Computed values

orthorhombic TaVNbCN2 (Amm2, #38), 1/1 superlattice by DFT-PBEsol → formation energy -0.92 eV/atom
BaSrCl4 (Pmmn), 2 + 2 superlattice by DFT-PBE → formation energy -2.58 eV/atom
tetragonal Pb2CSn (P-4m2, #115) by DFT-PBEsol → formation energy 0.92 eV/atom
monoclinic Sc2V2AlGaAs2 (Pm, #6), 1/1 superlattice by DFT (LDA) (remark: doubtful: it includes the strain energy of another functional's geometry) → formation energy -0.53 eV/atom
tetragonal PbZrO3 (P4mm, #99) by WC (remark: doubtful: it includes the strain energy of another functional's geometry) → formation energy -2.68 eV/atom
rhombohedral AlLaO3 (R-3c, #167) by MACE-MPA-0 (machine-learned potential) → formation energy -3.47 eV/atom [measured: formation enthalpy -1801.6 kJ/mol (perovskite, 298 K)]
cubic CsTlCl3 (Fm-3m, #225) by PET-OMAD-S (machine-learned potential) → formation energy -1.35 eV/atom
tetragonal NiCuAl2 (P4/mmm, #123) by DFT-PBE → formation energy -0.45 eV/atom